First-principles data

reaction Rh(MeCp)(chd)* → Rh(chd)* + (MeCp)* on Rh(211) precovered with 1.7 (MeCp) per nm², 1.78 nm² cell, chd: 1,3-cyclohexadiene; harmonic transition-state theory on rev-vdW-DF2 (remark: this method missed its lab check on clean surfaces' barriers; an adsorbed state may be short-lived; the layer has a lower arrangement that the search missed; the barrier may be far too high, as the top wasn't joined to the reactant; no saddle, as the path falls straight to the products; may be too fast, as any rise to the separated fragments isn't counted); log10 of the forward rate constant in s⁻¹ (200 °C) 8.9; log10 of the forward rate constant in s⁻¹ (300 °C) 9.5; log10 of the forward rate constant in s⁻¹ (400 °C) 10.0
surface reaction Al(CH$_{3}$CH(CH$_{2}$)CH$_{3}$)2F(ads) → Al(CH$_{3}$CH(CH$_{2}$)CH$_{3}$)2(ads) + F(ads) on Ni$_{2}$Al$_{3}$(10$\bar{1}$1) with Al termination; harmonic transition-state theory on rev-vdW-DF2 (remark: this method missed its lab check on barriers); log10 of the forward rate constant in s⁻¹ (200 °C) 6.7; log10 of the forward rate constant in s⁻¹ (300 °C) 7.8; log10 of the forward rate constant in s⁻¹ (400 °C) 8.6; log10 of the backward rate constant in s⁻¹ (300 °C, per site at unit coverages) 9.0; log10 of the reaction probability per collision from the gas (300 °C) 0.0